Within harmonic transition-state theory on optB88-vdW//rev-vdW-DF2, the elementary step CH₂CH(CH₂)O* + * → CH₂CHCH₂* + O* on Ir(100) (remark: the same calculation in rev-vdW-DF2 missed its lab check on barriers) is found to have a log10(k1/s⁻¹), forward step, T = 200 °C of 8.0, a log10(k1/s⁻¹), forward step, T = 300 °C of 9.0, a log10(k1/s⁻¹), forward step, T = 400 °C of 9.8 and a log10 of the reverse reaction rate per site in s⁻¹ at unit coverages and 300 °C of 5.4.
An N atom (in C9H17N2Zr; bonded to 2 C and Zr) of the adsorbed product of the step O-H* + ZrCp(NMe2)3 → O-Zr(C5H5)(NMe2)2* + HNMe2 on hydroxylated (010) surface of β-Ga₂O₃ with OH densities of 5.8 nm⁻² (terminal) and 5.8 nm⁻² (bridging) (adsorbed at a surface density of 0.73 × 10¹⁴ per cm²) was studied in r2SCAN on r2SCAN+rVV10 geometries (remark: the product may have lower forms), where its N Bader charge (ground state) equals -1.26 e, its Bader charge of N with the core hole (hole charge included) equals -1.20 e and its Bader electrons gained by the adsorbate upon core-hole creation (overestimates the charge transfer) equals 0.17.
the reaction Al(EtCp)(CH3)2* → Al(EtCp)(CH3)* + CH3* on Al-terminated NiAl(100) was studied in RPBE//rev-vdW-DF2 (remark: an adsorbate's ring lies on the surface, and has nearly left its metal), where its ETS − EIS, with the adsorbed reactant as initial state equals 0.50 eV.
A pair made of a substitutional magnesium impurity at the boron site and a substitutional magnesium impurity at the boron site in h-boron nitride (P6₃/mmc, no. 194) (at the measured lattice, charge -1, spin 1/2, about C1 symmetry, nucleus: N with 2 B at 1.40 Å and 1 Mg at 1.94 Å, 2.73 Å from the atom with the most spin) was studied in HSE06 (remark: this charge is never the stable one), where its ¹⁴N isotropic hyperfine coupling constant equals 13.7 MHz, its nitrogen-14 anisotropic hyperfine parameter (A∥ − a)/2 equals 2.90 MHz, its CQ(¹⁴N) equals -2.47 MHz, its quadrupole asymmetry parameter equals 0.39, its atomic spin population (Voronoi partitioning) equals 0.051 electrons and its net s-electron spin within the atom's projector augmented-wave sphere equals 0.005 electrons.
Within HISS, an O vacancy whose neighbors include 2 N in place of 2 O, near the interface of a-HfO₂ on a-SiO₂ (depth in a-HfO₂ = 1.2 Å, relative to interface 1) (remark: one site in one model; shallow levels aren't counted; involves a charge at which two N have bonded as N2 or its anion; the defect moves or rebonds away from this site; a nearby site is lower; a lower state of another sort isn't counted) is found to have a stable charge state q at EF = EV (amorphous HfO₂) of 6 e and a q(EF = E_CBM), a-HfO₂ of -2 e.
Si₃H₈(ad) → SiH₃SiH₂SiH₂(ad) + H(ad) on RuSi(110) (CsCl prototype, Ru/Si-terminated) with CO precoverage 6.2 nm⁻² (simulation cell of 0.97 nm² in the surface plane) was studied in r2SCAN+rVV10//rev-vdW-DF2 (remark: the same calculation in rev-vdW-DF2 missed its lab check on clean surfaces' barriers), where its activation energy of the reverse reaction from the separately adsorbed products equals 1.08 eV, its transition-state energy relative to the gas-phase reactant equals -0.80 eV and its transition-state destabilisation relative to the clean surface, both energies referenced to the gas (positive = less stable) equals 2.66 eV.
Within harmonic transition-state theory on rev-vdW-DF2, decomposition of adsorbed Al(C₂H₅)₃ to adsorbed Al(C₂H₅)₂ and adsorbed C₂H₅ on Al/Ru-terminated RuAl(110) (remark: this method missed its lab check on barriers) is found to have a log10(k1/s⁻¹), forward step, T = 200 °C of 9.7, a log10(k1/s⁻¹), forward step, T = 300 °C of 10.3, a log10(k1/s⁻¹), forward step, T = 400 °C of 10.8, a log10 of the reverse reaction rate per site in s⁻¹ at unit coverages and 300 °C of 7.1 and a common logarithm of the reaction probability per molecule striking the surface from the gas at 300 °C of 0.0.
Within PBEsol, the band of the scissor of GeH2 bonded to two Ge (one mode per cell) at the reacting site after the step Ge2H6(g) → Ge2H5* + H* (at the two atoms of one dimer (bare Ge and bare Ge)) on otherwise hydrogen-saturated 2×1 silicon (001) surface (lateral cell size 2.4 nm²) (remark: not checked against measurements; the product may have lower forms; rough, from few k-points) is found to have an IR intensity per cell summed over both in-plane directions of 23 km/mol.